Simulation summary

compound & method & remark & result \\
\hline
GaAs(110)/Ir2Si interface & DFT (r2SCAN) & - & interface energy 1.23 J/m2 \\
BAs(001)/Eu interface & r²SCAN with HSE06 band edges & this method failed a lab check: a barrier's change between two contacts on one III–V crystal; this method failed a lab check: a barrier's change between two nitrides or other such compounds on Si or Ge & Schottky barrier Φ_n 1.12 eV; Schottky barrier Φ_p 0.64 eV \\
Os(0001) on HfO2(100) (polar orthorhombic hafnia structure) & r²SCAN+rVV10 with HSE06 band edges & - & Schottky barrier Φ_n 2.56 eV \\
orthorhombic Nb3B4(001) on orthorhombic CaSc2O4(001) & r²SCAN+rVV10 & this method failed a lab check: work of separation & work of separation 2.48 J/m2 \\